DFT results

Calculations on θ-Al2Cu(100) (9.1 Å thick film) with r2SCAN yield a work function Φ of 4.24 eV.